compound & system & functional & remark & result \\
\hline
an isolated pair of neutral Rb and Ir atoms & lowest electronic state found, spin-unrestricted & scalar-relativistic CCSD(T) & unlike r2SCAN's & net number of unpaired spins (2 Å apart) 0.00 \\
isolated neutral F–Pb atom pair & lowest unrestricted SCF solution located & scalar-relativistic LDA & unlike r2SCAN's & net number of unpaired spins (0.35 Å apart) 3; net number of unpaired spins (0.6 Å apart) 1; net number of unpaired spins (0.9 Å apart) 1 \\
isolated neutral N–Pt atom pair & lowest unrestricted SCF solution located & scalar-relativistic LDA & unlike r2SCAN's & net number of unpaired spins (0.4 Å apart) 1; net number of unpaired spins (0.6 Å apart) 1 \\
isolated neutral Sb–Xe atom pair & lowest unrestricted SCF solution located & scalar-relativistic r²SCAN & - & net number of unpaired spins (0.8 Å apart) 3; net number of unpaired spins (0.9 Å apart) 3; net number of unpaired spins (1 Å apart) 1; net number of unpaired spins (1.1 Å apart) 1; net number of unpaired spins (1.2 Å apart) 1; net number of unpaired spins (1.3 Å apart) 1 \\